Computed values

hydroxylated monoclinic HfO2(-111), with 2.3 terminal OH and 2.3 bridging OH per nm², band of the antisymmetric Hf-O stretch of O bonded to three Hf and Mo (mixed with the symmetric Mo-F stretch of F bonded to Hf and Mo; the 2nd highest in wavenumber of 3 such; one mode per cell) at the reacting site after the step O-MoF5* + H2O → O-MoF4(OH)* + HF (earlier: MoF6 binds at O-H and loses F as HF), 1.3 nm² cell; rev-vdW-DF2 (remark: not checked against measurements; other bonds also changed, which the equation doesn't show; the product may have lower forms); infrared intensity (per cell, field normal to the surface) 1.9 km/mol
Ta3N5 glass, one H2 molecule; r²SCAN+rVV10 (remark: not checked against measurements; a learned potential made the glass; for the intact gas, which may also react with the glass); solution energy at the lowest site (from the free gas, negative if bound, median over 5 cells) 0.19 eV; solution energy at the lowest site with zero-point energy (from the free gas, negative if bound, median over 5 cells) 0.34 eV
the gas-phase dissociation Hf(CF3)(NMe2)3⁻ → Hf(NMe2)3⁻ + CF3; ωB97M-V//ωB97X-D3(BJ) (remark: not checked against measurements; the ion is at best metastable; a dipole-bound anion wouldn't show in this basis); dissociation energy at 0 K 3.60 eV
O migration toward the surface in the Si-terminated hexagonal MoSi2(10-11) slab, adsorbate density 5.6 O nm⁻² (4/cell), subsurface-to-surface path of the weakest-bound atom between its lowest-energy sites, initial depth up to 2.15 Å, remaining adsorbates on the surface; r²SCAN+rVV10 on rescaled rev-vdW-DF2 geometries (remark: not checked against measurements; the saddle leads to a state with a displaced host atom; not the effective barrier, as the route passes a lower minimum that would trap the atom); energy of the saddle point relative to the starting site (without zero-point energy) 0.12 eV
reaction Ti(N(CH3)2)4* → Ti(N(CH3)2)3* + N(CH3)2* on Si-terminated C54-TiSi2(111) precovered with 7.7 CH3 per nm², 1.82 nm² surface supercell; r²SCAN+rVV10//rev-vdW-DF2 (remark: the same calculation in rev-vdW-DF2 missed its lab check on clean surfaces' barriers; the surface itself rearranges; the barrier may be too high, as the path starts above the reactants' lowest state; the layer rearranges into a higher form than its reference, and a lower one may exist); activation barrier from the adsorbed reactant 2.34 eV
bare Mo(110) surface, band of the umbrella of CH3 bonded to C (mixed with the antisymmetric deformation of CH3 bonded to C; the lower in wavenumber of 2 such; one mode per cell) at the reacting site before the step Et* + H* → C2H6 (earlier: C2H6 dissociates at a bond to H), 1.1 nm² supercell; DFT-PBEsol (remark: such values missed their lab check in r2SCAN+rVV10); harmonic wavenumber 1359 cm-1
ordered Hf0.5Zr0.5O2 [Pc, no. 7], complex of a hydrogen interstitial defect and magnesium incorporated on the hafnium sublattice, polar orthorhombic phase, Hf and Zr in alternate (001) planes, charge 0, spin 1/2, about C1 symmetry, nucleus: O with 1 Hf at 2.00 Å, 1 Zr at 2.10 Å and 1 Mg at 2.13 Å, 2.65 Å from the atom with the most spin; r²SCAN on HSE06 geometries (remark: this charge is never the stable one); quadrupole coupling eQVzz/h of ¹⁷O -0.85 MHz; net spin on the atom (in its Voronoi cell) 0.070 electrons
monoclinic zirconium oxide, iridium incorporated on the zirconium sublattice, net charge +3, spin quantum number 2, approx. C1 local symmetry; DD-PBE0 on HSE06 geometries; net spin on all the Ir atoms 1.60 electrons; net spin on all the O atoms 2.41 electrons; net spin on all the Zr atoms -0.01 electrons